Calculated properties

At the r2SCAN+DMFT at 600 K with a fixed double counting level, Ti3Mo2Mn4Al3C6 in No. 63 (double counting: fixed, bands: r2scan, kelvin: 600) shows a proportion of states on the magnetic ions at the poorer edge of the DMFT band gap, defined as 0 if the gap is absent or set by a broad band of 0.00 %.
According to PBEsol+DMFT at 600 K with a fixed double counting, Cr3CP in Cmcm (double counting: fixed, bands: pbesol, kelvin: 600) has a proportion of states on the magnetic ions at the poorer edge of the DMFT band gap, defined as 0 if the gap is absent or set by a broad band of 0.00 %.
At the PBEsol+DMFT at 600 K with U = 6.3 eV and a fixed double counting level, Mn3B in I-4 (u: 6.3, double counting: fixed, bands: pbesol, kelvin: 600) shows a proportion of states on the magnetic ions at the poorer edge of the DMFT band gap, defined as 0 if the gap is absent or set by a broad band of 0.00 %.
At the r2SCAN+DMFT at 600 K with a fixed double counting level, Fe7Ni2Al in No. 123 (double counting: fixed, bands: r2scan, kelvin: 600) shows a proportion of states on the magnetic ions at the poorer edge of the DMFT band gap, defined as 0 if the gap is absent or set by a broad band of 0.00 %.